{"compound": "trigonal BiB₂O₄(OH)", "space_group": "P3₁, No. 144", "method": "r2SCAN meta-GGA", "shear modulus [GPa]": 51.4, "Young's modulus [GPa]": 132, "Poisson ratio": 0.28, "density [g/cm³]": 6.00, "hydrostatic bulk modulus [GPa]": 99.8, "universal anisotropy index": 0.33}